tantalum arsenide (TaAs) [I41md] by r²SCAN -> net magnetic moment 0.00 μB/atom
CePa2O7 [Immm] by r2SCAN+rVV10 -> net magnetic moment 0.00 μB/atom